## KRb3I4 (Cmmm, orthorhombic)
DFT (PBEsol) results
remark: without LO-TO splitting
highest zone-center phonon frequency: 102 cm⁻¹

## Pb2Cr3As2O2 (I-4m2, tetragonal), (001) biaxial strain, ε = -1%
TM results
net magnetic moment: 0.39 μB per atom

## lanthanum scandate (P3m1, trigonal)
DFT-LDA results
remark: doubtful: it includes the strain energy of another functional's geometry
formation energy: -3.66 eV per atom

## RhCoHgAl (F-43m, cubic)
DFT (PBEsol) results
density: 11.38 g/cm³
mean distance to the nearest neighbour: 2.642 Å
lattice constant a: 6.103 Å
mean distance from the Hg site to its 8 nearest neighbours: 2.642 Å

## V4TiSSe9 (P3m1)
DFT (PBEsol) results
net magnetic moment: 0.22 μB per atom

## La4HfZrO10 (Amm2, orthorhombic)
DFT (PBEsol) results
calculated smallest direct gap: 3.661 eV

## SmAg2Zn (R-3m, rhombohedral)
r2SCAN meta-GGA results
density of states within about 0.2 eV of the Fermi level: 2.120 states/eV per atom
mean Fermi velocity: 1.661 10⁵ m/s
spin polarisation near the Fermi level: 81.85 %
largest spin moment on one atom: 5.679 μB
energy relative to the C2/c structure: 61.06 meV/atom

## CaZn7O12 (Im-3, cubic)
optPBE-vdW results
density of states within about 0.4 eV of the Fermi level: 0.961 states/eV per atom

## RbMgCrBr6 (P312, trigonal)
PET-OMat-S (machine-learned potential) results
shear modulus (Hill average): 6.97 GPa
Young's modulus (Hill average): 17.97 GPa
elastic constant C11: 33.02 GPa
elastic constant C12: 12.30 GPa
elastic constant C13: 8.49 GPa
elastic constant C33: 15.10 GPa

## SrMnSO6 (P312)
SevenNet-l3i5 (machine-learned potential) results
lowest optical phonon at the zone centre (negative if imaginary): 115.2 cm⁻¹

## MoPt3 (I4/mmm, tetragonal)
DFT (PBEsol) results
volume: 14.9 Å³ per atom

## FePt3Pd12 (P4/mmm), at 2.5 GPa
DFT (PBEsol) results
change in volume: -1.106 %

## Ti2MoRh (Fm-3m, cubic)
AM05 results
calculated band gap: 0.00 eV

## Ti3Nb2C4 (C2/m, monoclinic), (010) biaxial strain, ε = -3.6%
WC results
density of states within about 0.2 eV of the Fermi level: 0.344 states/eV per atom

## MgZnSSe (Pm, monoclinic), (001) biaxial strain, ε = +1.6%
PET-MAD-S 1.6+D3(BJ) (machine-learned potential) results
energy relative to the unstrained cell: 4.011 meV/atom
mean in-plane stress, positive in tension: 1.783 GPa

## Mg2Zn3S2Se3 (Imm2, orthorhombic), (010) biaxial strain, ε = +2%
PET-OMat-S (machine-learned potential) results
energy relative to the unstrained cell: 5.973 meV/atom
mean in-plane stress, positive in tension: 2.012 GPa

## HfZr3Mo2Si4 (Amm2, orthorhombic), (001) biaxial strain, ε = -1%
rMS-RPBEl results
density of states within about 0.2 eV of the Fermi level: 0.333 states/eV per atom

## Ca2CdPt4Ge3 (P-4m2, tetragonal)
rev-vdW-DF2 results
volume: 19.8 Å³ per atom

## calcium orthovanadate (C2/m, monoclinic), -2.25% axial strain along [010] at fixed cross-section
r2SCAN meta-GGA results
mean electron effective mass: 2.07 electron masses

## KCdFBrCl (Cm, monoclinic)
DFT (PBEsol) results
remark: doubtful
hole mass (harmonic mean over directions): 1.191 m_e

## MnGaNO (Pca2_1, orthorhombic)
DFT (PBEsol) results
remark: not the ground state; doubtful
refractive index at 589 nm: 2.465

## nickel trialuminide (Pmmm, orthorhombic), (001) biaxial strain, ε = +1.6%
r2SCAN meta-GGA results
longest distance from Ni to its first shell of neighbours: 2.828 Å
strain normal to the (001) plane: -1.923 %

## Fe2Ru9Au (P4/mmm, tetragonal)
PBEsol+SOC results
calculated band gap: 0.00 eV

## Sc4Pt2PdNi (R-3m, rhombohedral), pressure: 4 GPa
r2SCAN meta-GGA results
volume: 16.8 Å³ per atom

## MoPt3Se5Te3 (P3m1, trigonal)
r²SCAN+rVV10 results
formation energy: -0.33 eV per atom

## MnCr2PbSe6 (R3, rhombohedral)
rSCAN results
remark: doubtful: it includes the strain energy of another functional's geometry
formation energy: -0.62 eV per atom

## Hg5Zn2Te7 (R-3m, rhombohedral)
r2SCAN meta-GGA results
remark: doubtful
density of states within about 0.4 eV of the Fermi level: 0.467 states/eV per atom

## zinc metagermanate (R32, rhombohedral)
DFT (PBEsol) results
shear modulus (Hill average): 72.13 GPa
Young's modulus (Hill average): 193.1 GPa
elastic constant C11: 319.6 GPa
elastic constant C12: 184.3 GPa
elastic constant C13: 114.6 GPa

## LaSnSbO6 (P-31m)
TM results
mean electron effective mass: 0.53 electron masses

## MnPd2Co3 (C2/m)
MACE-MPA-0 (machine-learned potential) results
formation energy: 0.07 eV per atom

## TaPd2 (Immm)
DFT (PBEsol) results
density of states within about 0.2 eV of the Fermi level: 0.584 states/eV per atom
mean Fermi velocity: 5.297 10⁵ m/s
shear modulus (Hill average): 86.80 GPa
Young's modulus (Hill average): 231.6 GPa
Poisson's ratio (Hill average): 0.334
longitudinal speed of sound in a polycrystal: 4.942 km/s

## IrAl8 (I4/mmm, tetragonal), pressure: 5 GPa
HSE06 hybrid DFT results
density of states within about 0.2 eV of the Fermi level: 0.369 states/eV per atom